[HSE06+D3] L-SbOF: enthalpy of formation = -1.8 eV/atom
[HSE06] K2Th2Se5 (space group Cmcm): calculated E_gap = 2.8 eV
[r2SCAN] RhTaO4 (space group I4_1md): density ρ = 8.58 g cm⁻³, energy relative to competing phases = 12 meV atom⁻¹, cohesive energy Ec = 6.28 eV/atom
[r2SCAN] Mn2Co3Ge (space group P-3m1): root mean square Fermi velocity = 2.90 10⁵ m/s, unscreened plasma frequency along a = 2.83 eV, ωp,b = 2.83 eV, plasma energy along the c direction = 3.07 eV
[evGW0] K3Mg2Cl7 (space group I4/mmm): calculated E_gap = 8.6 eV
[the study of a defect (r2SCAN, against HSE06's band edges)] Cu2GeO3 (space group Cc), silicon dopant on a germanium site (Si(Ge)): defect formation energy E_f (EF at midgap, most favorable chemical potentials) = 0.01 eV, ΔHf of the defect at EF = E_VBM + Eg/2 on its energetically preferred site, in its most favorable growth limit = 0.01 eV
[r2SCAN+rVV10] Ca2Cu (space group Pnma): atomic volume = 30 Å3/atom
[r2SCAN] Cd2GeTe4 (space group I-4): density ρ = 5.67 g cm⁻³, energy relative to competing phases = 8 meV atom⁻¹, cohesive energy Ec = 2.50 eV/atom